Simulation summary

LDA run on WTaS4, freestanding sheet finished: density of states within about 0.4 eV of the Fermi level = 0.414 states/eV per atom
r2SCAN run on TiPtSi2 (space group Pm), Ag substituting for Pt (site 2 of 4), 1 in 8 finished: density of states within about 0.4 eV of the Fermi level = 0.502 states/eV per atom